According to r²SCAN+D3(BJ), a 2D sheet of InGeTe<sub>3</sub> [R-3] (2-layer slab) has an ionization potential (IP) of 5.5 eV.
According to PET-OMat-S (machine-learned potential), Rb<sub>4</sub>PtAs<sub>2</sub> [R-3m] has a second-order elastic constant C<sub>44</sub> of 4.47 GPa, a Poisson's ratio (Hill) of 0.308, a polycrystalline P-wave velocity of 2.358 km s⁻¹, a S-wave velocity of the polycrystalline material of 1.241 km s⁻¹ and a Θ<sub>D</sub> (elastic) of 119.5 K.
At the HISS level, a neutral In vacancy (V<sub>In</sub>) in Y<sub>6</sub>FeIn<sub>2</sub> [P-62m] (supercell size: 27 atoms) shows a density of states N(E) averaged over approximately E<sub>F</sub> ± 0.4 eV of 0.557 states/eV per atom, a degree of spin polarisation around E<sub>F</sub> of 20.58 %, a M<sub>tot</sub> per cell of 5.341 μB and a largest single-site spin moment (m<sub>max</sub>) of 2.577 μB.
At the LDA level, a sheet of ZrSHBr [R3m] (4 layers) (remark: doubtful) shows an ionization potential (IP) of 6.8 eV.
At the r²SCAN level, the Mo<sub>2</sub>Si<sub>3</sub>C<sub>5</sub>(0 1 0) surface [Imm2] (22.9-Å-thick slab) shows an average distance from each atom to its closest neighbor of 1.900 Å, a geometric slab thickness excluding atomic radii of 21.86 Å and a shortest interatomic distance of 1.794 Å.
According to HSE03+SOC, As incorporated on the P sublattice (As<sub>P</sub>) in LaIrCoP<sub>2</sub> [I-4m2] (25% As substitution) has a density of states N(E) averaged over approximately E<sub>F</sub> ± 0.4 eV of 0.372 states/eV per atom.
At the HISS level, Se incorporated on the P sublattice (Se<sub>P</sub>) in KMoPO<sub>5</sub>Cl [P4/nmm] (1 in every 4 substituted) shows a calculated highest occupied to lowest unoccupied eigenvalue gap of 3.503 eV and a M<sub>tot</sub> per cell of 3 μB.
According to PBEsol, ScFe4As2 [P42/mnm] has a S-wave velocity of the polycrystalline material of 3.184 km s⁻¹ and a Θ<sub>D</sub> (elastic) of 452.9 K.
According to rev-vdW-DF2, the (001) surface of NaAsS2 [C2/c] (11.0 Å film) has a CBM depth below vacuum of 4.1 eV.
According to PBEsol, N incorporated on the O sublattice (N<sub>O</sub>) (next to 3 Fe and 1 Zn) in Zn<sub>2</sub>VFe<sub>3</sub>O<sub>8</sub> [R-3m] (1 in every 16 substituted) (remark: doubtful) has a density of states N(E) averaged over approximately E<sub>F</sub> ± 0.4 eV of 0.519 states/eV per atom, a degree of spin polarisation around E<sub>F</sub> of -49.37 %, a M<sub>tot</sub> per cell of 15.38 μB and a largest single-site spin moment (m<sub>max</sub>) of 3.396 μB.
At the MACE-MPA-0 (machine-learned potential) level, a neutral Ta vacancy (V<sub>Ta</sub>) (next to 12 Cr, 3 Ga and 1 Ta) in Ta<sub>3</sub>Cr<sub>8</sub>Ga [P3m1] (relative to the pure elements, supercell of 36 atoms) shows an energy of formation of 3.6 eV.
At the SevenNet-l3i5 (machine-learned potential) level, RuPdGeSi [Pmn21] (remark: without LO-TO splitting) shows a highest optical phonon frequency at Γ of 362 1/cm.
According to HSE06, In substituting for Si in NbNiSi [P4/nmm] (1 in 8) (remark: doubtful: it includes the strain energy of another functional's geometry) has a substitutional energy of 3.2 eV.
According to HSE06, the calcium carbonate-IIIb(1 0 0) surface (8.7-Å-thick slab) has a calculated smallest direct gap of 5.968 eV.
At the PBEsol level, Ga incorporated on the Zn sublattice (Ga<sub>Zn</sub>) (next to 4 S) in Zn<sub>6</sub>S<sub>5</sub>Se [C222] (1 in every 12 substituted) shows a calculated width of the largest electronic gap close to E<sub>F</sub> of 1.529 eV and a calculated highest occupied to lowest unoccupied eigenvalue gap of 0.000 eV.
According to PBEsol, PdTl<sub>2</sub>Br<sub>5</sub>Cl [I4mm] (remark: doubtful: the gap is so narrow that the bands may be inverted) has an average electron effective mass of 0.33 m_0.
At the PBEsol level, a neutral Ti vacancy (V<sub>Ti</sub>) (12-fold site) in Ti<sub>6</sub>BP<sub>2</sub> [P-62m] (relative to the pure elements, supercell of 27 atoms) shows an energy of formation of 3.6 eV.
At the r²SCAN level, YAgSnTe<sub>3</sub> [P2<sub>1</sub>/m] shows a lattice parameter along the a axis of 8.742 Å, a lattice parameter b of 4.320 Å and a cell length c of 10.05 Å.
At the PBEsol level, Ag incorporated on the Ni sublattice (Ag<sub>Ni</sub>) in FeNiAu<sub>2</sub> [P4mm] (1 in every 8 substituted) shows a density of states N(E) averaged over approximately E<sub>F</sub> ± 0.4 eV of 0.739 states/eV per atom, a degree of spin polarisation around E<sub>F</sub> of -54.32 %, a M<sub>tot</sub> per cell of 25.89 μB and a largest single-site spin moment (m<sub>max</sub>) of 2.777 μB.
At the PBEsol level, Ca incorporated on the Ba sublattice (Ca<sub>Ba</sub>) in Ba<sub>2</sub>SrAu [P4/mmm] (1 in every 16 substituted) shows a density of states N(E) averaged over approximately E<sub>F</sub> ± 0.4 eV of 1.014 states/eV per atom.
According to HSE06, the Rb<sub>2</sub>Te<sub>5</sub>(0 0 1) surface [C2/m] (5.1-Å-thick slab) has an ionization potential (IP) of 3.8 eV.
According to PBEsol, Eu2Co3RuSi4 [C222] has a mean nearest-neighbour (NN) distance of cobalt for a coordination number of 4 of 2.271 Å.
At the PBEsol level, Ga2Ge2O7 [P21/c] shows an E<sub>f</sub> of -1.8 eV atom⁻¹.
According to HSE06, a (100)-oriented slab of ZrAuCu (≈8 Å thick, Au → Ti substitution at the outermost Au sites) (remark: doubtful) has an electron work function of 3.6 eV.